ZB indium monophosphide, nearest-neighbor N_P–P_In pair, charge 0, C3v symmetry, local vibrational mode: the highest of 7 found about its light atoms, 2-fold degenerate
functional: HSE06 at r2SCAN's lattice
remark: further local modes may be missing
harmonic vibrational frequency (64-site supercell, single k-point): 589 cm^-1

perovskite SrZrO3 with 2 substitutional Er_Zr and 1 V_O in 8 formula units, stress-free Pm cell, most stable ordering found, pseudocubic frame with a ≤ b ≤ c, single-domain state at 0 K, strain held fixed
functional: r2SCAN+rVV10 with PBEsol's Born charges and ε∞
remark: not checked against measurements; the cell is polar, so this may be a frozen ferroelectric's response
effective dielectric constant along the a axis over a ±1 MV/cm field range: 35.4
change in a-axis polarization from 0 to 1 MV/cm: 3.04 μC/cm²
dielectric energy density under a field of 1 MV/cm applied along a: 1.51 J/cm³

clean platinum (111) surface, ordered monolayer of the carboxylic acid C7H6O2 (R-COOH → RCOO* + ½ H2, R = phenyl)
functional: BEEF-vdW on rev-vdW-DF2 geometries
remark: this kind of calculation missed its lab check
grafting density giving the lowest per-molecule energy (of 3.75, 4.28 and 5): 3.75 molecules/nm²

amorphous In-Ga-Zn oxide (In:Ga:Zn = 2:3:1), Zn atom (with a share of the trapped electrons; neighbours O at 1.97, 2.00 and 2.10 Å; nearest metal In at 2.54 Å; 1.42 Å from the defect) at an O vacancy (charge 0; the missing O was bonded to 2 In, 1 Ga and 1 Zn; nearest metals Zn at 1.4 Å, In at 1.8 Å, In at 2.3 Å, Ga at 2.7 Å and Ga at 3.8 Å)
functional: r2SCAN ΔSCF
remark: not checked against measurements; a learned potential made the glass
zinc 2p core-level binding energy minus its mean value in the film without defects: 0.33 eV

Ru(0001) with 1.0×10¹⁴ cm⁻² O adsorbed on the terrace, etch step *RuO3 + *O → RuO4(g) (the Ru is an adatom, and takes O from the terrace), A = 1.01 nm² per surface cell
functional: RPBE//r2SCAN+rVV10
remark: not checked against measurements; a higher saddle may lie on the way; a structure isn't fully relaxed; its electronic state is in doubt; the saddle may be that of another motion
Ea,rev (from the adsorbed products): 0.00 eV

amorphous InGaZnO4, In atom (bonded to 6 O; 3.56 Å from the defect) at interstitial H (charge +1; as a hydroxyl; nearest metals Ga at 2.6 Å, In at 2.7 Å, In at 2.7 Å, Ga at 3.0 Å and Zn at 3.4 Å)
functional: r²SCAN
remark: such values missed their lab check, which had only other elements; a learned potential made the glass; includes a lasting rearrangement of the glass
¹¹⁵In NMR quadrupolar coupling parameter C_Q: 80 MHz
ηQ: 0.71

bilayer of α-In2Se3-type Al2Te3 (fourfold side down) in AbBcA CaAbC stacking, stacking listed bottom to top, anions in uppercase
functional: optB86b-vdW
remark: not checked against measurements; rough, as the gap is nearly or fully closed
electrostatic potential step Δφ across the slab (vacuum above minus below): -2097.1 mV
in-plane rigid-layer mode frequency: 11.3 cm^-1
rigid-layer compressional mode frequency: 21.4 cm^-1

slab of Si(110) whose top-layer atoms are each capped with one H, etch step H2O2(g) → H2O (near the surface, with no covalent bond to it) + O (on the site's own Si and its neighbour Si), with the surface's Si-Si parted (the first reaction of H2O2 near the Si-Si back bond of (*Si)(*SiH)2SiF), 1.25 nm² slab model
functional: r2SCAN+rVV10
remark: its k-points omit Γ, so the gap may be too wide
vacuum-aligned HOMO level of the starting slab: -5.45 eV
LUMO level of the slab before the etch step (E_vac = 0): -3.37 eV